r²SCAN run on rhombohedral SrCuF₆(101̄1) surface in R3̄m, outermost layer half a layer of F, subsurface Sr (remark: The work function lies outside the usual range, so it may be wrong) finished: work function = 7.24 eV
r2SCAN+rVV10 run on tetragonal In₄Sb₃Se(110) surface in I4̄2m, outermost layer In₂SbSe, subsurface In₂Sb₂ finished: work function = 4.05 eV
r²SCAN run on tetragonal BaPdSi₃(101) surface in I4mm, outermost layer half a layer of Ba, subsurface Si and Pd finished: work function = 2.34 eV
r²SCAN run on δ-titanium nitride(110) surface, outermost layer half a layer of TiN, subsurface TiN finished: work function = 2.82 eV; vs lab value: TiN (Fm-3m): work function 3.74 eV (approximate value)
r²SCAN run on hexagonal Bi₂Nb₃S₆(101̄0) surface in P6₃/mcm, outermost layer half a layer of NbS₂, subsurface BiNbS₂ finished: work function = 4.39 eV
r²SCAN run on tetragonal Ti₃Pd₅(110) surface in P4/mmm, outermost layer Ti₃Pd₅, subsurface Ti₃Pd₅ finished: work function = 4.34 eV
r²SCAN run on monoclinic Sr₂ScIrO₆(001) surface in C2/m, outermost layer half a layer of Sc, subsurface O finished: work function = 2.19 eV
r²SCAN run on orthorhombic Pr₃Tl₅(001) surface in Cmcm, outermost layer half a layer of Tl, subsurface PrTl₃ finished: work function = 3.75 eV
r²SCAN run on rhombohedral Ti₂CO(101̄1) surface in R3m, outermost layer Ti, subsurface C finished: work function = 3.55 eV
r²SCAN run on Heusler Ni₂NbSn(100) surface, outermost layer 2 Ni, subsurface NbSn finished: work function = 4.79 eV
r²SCAN run on VAl10 in Fd-3m, (110) surface, ending in 2 Al over 2 Al (out of 5 Al) and VAl5 finished: work function = 4.54 eV
r²SCAN run on orthorhombic CaAuGa(101) surface in Pnma, outermost layer Ca₂Au, subsurface Ga finished: work function = 2.96 eV
r²SCAN run on trigonal Ti₆O₂N(0001) surface in P3̄1m, outermost layer half a layer of O, subsurface 3 Ti finished: work function = 4.13 eV
r²SCAN run on tetragonal SrRhGe₃(001) surface in I4mm, outermost layer Rh, subsurface 2 Ge finished: work function = 4.60 eV
r²SCAN run on orthorhombic Fe₃N₂(001) surface in Pbcm, outermost layer Fe, subsurface N finished: work function = 4.07 eV
r²SCAN run on rhombohedral Fe₂Co₂Ge(011̄5) surface in R3̄m, outermost layer Fe₂Co₂Ge, subsurface Fe₂Co₂Ge finished: work function = 4.72 eV
r²SCAN run on rhombohedral Ti₃Ru₄Zn(011̄2) surface in R3̄m, outermost layer TiZn, subsurface 2 Ru finished: work function = 3.98 eV
r²SCAN run on monoclinic Sr₃BiO₆(001) surface in P2₁/c, outermost layer half a layer of O, subsurface O and Sr finished: work function = 4.33 eV
r²SCAN run on monoclinic Sc₂FeGe₂(100) surface in C2/m, outermost layer Ge, subsurface Sc and Ge finished: work function = 3.81 eV
r2SCAN+rVV10 run on hexagonal Tb₆FeSb₂(112̄0) surface in P6̄2m, outermost layer 2 Tb, subsurface FeSb₂ finished: work function = 3.14 eV
r2SCAN+rVV10 run on hexagonal La₂Al₂I(101̄1) surface in P6₃/mmc, outermost layer La, subsurface Al finished: work function = 3.49 eV
r²SCAN run on triclinic Ba₁₃Bi₁₁O₃₆(212) surface in P1̄, outermost layer Ba₄O₃ (out of Ba₁₂O₁₀), subsurface O finished: work function = 3.84 eV
r²SCAN run on TmIr3B2 in P6/mmm, (11-21) surface, ending in TmIr2B2 over Ir finished: work function = 4.70 eV
r²SCAN run on orthorhombic Sr₂GaSi₃(001) surface in Pmm2, outermost layer Sr, subsurface Si, Si, Sr and Si finished: work function = 1.78 eV